amorphous In-Ga-Zn-O (In:Ga:Zn = 4:1:1), O atom (bonded to 2 In and 1 Ga; 3.80 Å from the defect) at an O vacancy holding two H (charge 0; as two H on metals; the missing O was bonded to 3 In; nearest metals In at 2.1 Å, In at 2.2 Å, In at 2.2 Å, In at 3.0 Å and In at 3.4 Å); r2SCAN (remark: not checked against measurements; a learned potential made the glass; with the core hole its sign may differ); initial-state contribution to the O 1s binding energy shift from the average over O atoms in the defect-free film: -0.03 eV; ΔE_B(O 1s, initial state) with respect to the same site in the defect-free cell: 0.14 eV
amorphous In-Ga oxide (In:Ga = 1:1), O atom (bonded to 2 In and 2 Ga; 2.72 Å from the defect) at an O vacancy (charge +2; the missing O was bonded to 3 In; nearest metals In at 2.7 Å, In at 2.7 Å, Ga at 2.8 Å, In at 2.9 Å and In at 3.2 Å); r2SCAN (remark: not checked against measurements; a learned potential made the glass; without the cell's charged background, about 0.2 eV higher per unit of positive charge; with the core hole its sign may differ); initial-state contribution to the O 1s binding energy shift from the average over O atoms in the defect-free film: 0.23 eV; ΔE_B(O 1s, initial state) with respect to the same site in the defect-free cell: 0.32 eV
indium zinc oxide (amorphous, 1 In per 2 Zn), O atom (bonded to 3 In and 1 Zn; 3.23 Å from the defect) at an O vacancy holding two H (charge +2; as one H on metal and a hydroxyl; the missing O was bonded to 2 In and 2 Zn; nearest metals Zn at 1.9 Å, In at 2.4 Å, Zn at 2.7 Å, In at 2.7 Å and Zn at 3.1 Å); r2SCAN (remark: not checked against measurements; a learned potential made the glass; without the cell's charged background, about 0.2 eV higher per unit of positive charge; with the core hole its sign may differ); initial-state contribution to the O 1s binding energy shift from the average over O atoms in the defect-free film: 0.08 eV; ΔE_B(O 1s, initial state) with respect to the same site in the defect-free cell: 0.08 eV
amorphous In-Ga-Zn-O (In:Ga:Zn = 2:1:2), O atom (bonded to 2 In and 1 Ga; 3.36 Å from the defect) at an O vacancy (charge 0; the missing O was bonded to 2 Ga and 1 Zn; nearest metals Ga at 1.3 Å, Zn at 1.9 Å, Ga at 2.7 Å, Zn at 2.8 Å and In at 3.4 Å); r2SCAN (remark: not checked against measurements; a learned potential made the glass; includes a lasting rearrangement of the glass; with the core hole its sign may differ); initial-state contribution to the O 1s binding energy shift from the average over O atoms in the defect-free film: -0.03 eV; ΔE_B(O 1s, initial state) with respect to the same site in the defect-free cell: 0.32 eV
gallium zinc oxide (amorphous, 2 Ga per 1 Zn), O atom (neighbours Ga at 1.88 Å (which has 4 O), Ga at 1.90 Å (4 O), Ga at 1.92 Å (5 O)), defect-free, quenched sample 6; r2SCAN (remark: not checked against measurements; a learned potential made the glass); initial-state contribution to the O 1s binding energy shift from the average over O atoms in the defect-free film: 0.54 eV
gallium zinc oxide (amorphous, 5 Ga per 1 Zn), O atom (bonded to 3 Ga; 2.66 Å from the defect) at an O vacancy (charge 0; the missing O was bonded to 3 Ga; nearest metals Ga at 1.5 Å, Ga at 1.5 Å, Ga at 2.4 Å, Ga at 2.9 Å and Ga at 3.3 Å); r2SCAN (remark: not checked against measurements; a learned potential made the glass; with the core hole its sign may differ); initial-state contribution to the O 1s binding energy shift from the average over O atoms in the defect-free film: -0.27 eV; ΔE_B(O 1s, initial state) with respect to the same site in the defect-free cell: -0.09 eV
amorphous InGaZnO₄ cooled from the melt at 3 K/ps, O atom (bonded to 1 In, 1 Ga and 1 Zn; 3.05 Å from the defect) at an O vacancy (charge 0; the missing O was bonded to 2 In and 2 Zn; nearest metals In at 1.9 Å, In at 1.9 Å, Zn at 2.2 Å, Zn at 2.3 Å and Ga at 3.4 Å); r2SCAN (remark: not checked against measurements; a learned potential made the glass; with the core hole its sign may differ); initial-state contribution to the O 1s binding energy shift from the average over O atoms in the defect-free film: -0.04 eV; ΔE_B(O 1s, initial state) with respect to the same site in the defect-free cell: 0.25 eV
gallium zinc oxide (amorphous, 1 Ga per 5 Zn), O atom (bonded to 1 Ga and 3 Zn; 3.30 Å from the defect) at interstitial H (charge -1; as H on metal; nearest metals Zn at 1.6 Å, Ga at 2.6 Å, Zn at 2.7 Å, Zn at 3.0 Å and Ga at 3.0 Å); r2SCAN (remark: not checked against measurements; a learned potential made the glass; usually not the lowest form at this charge; includes a lasting rearrangement of the glass; without the cell's charged background, about 0.2 eV higher per unit of positive charge; with the core hole its sign may differ); initial-state contribution to the O 1s binding energy shift from the average over O atoms in the defect-free film: -0.37 eV; ΔE_B(O 1s, initial state) with respect to the same site in the defect-free cell: 0.03 eV